DFT results

Q: What does r2SCAN molecular dynamics give for one impact of a neutral 5 eV Cl atom on Br-terminated Si(100)-(2×1) (one Br per dimer atom) (incident along the normal, on a line that passes 0.93 Å from Br 2.1 Å above the top and 0.70 Å from Si at the top, slab at 0 K, depths below the host's highest atom, negative above it) (remark: one trajectory, not a mean)?
A: The projectile depth position (t = 1.3 fs) is -5.88 Å, the projectile depth position (t = 13 fs) is -5.25 Å, the projectile depth position (t = 24.7 fs) is -4.62 Å, the projectile depth position (t = 36.6 fs) is -3.99 Å, the projectile depth position (t = 47.3 fs) is -3.58 Å and the projectile depth position (t = 56.3 fs) is -3.44 Å.